Task: estimate the r2SCAN meta-GGA result for Ni1 Pb3 Y1 in I4/mmm.
Answer: ΔEf -0.22 eV/atom

Task: estimate the r2SCAN meta-GGA result for the (101) surface of ScTi8O6 in P2/c.
Answer: work function Φ 3.40 eV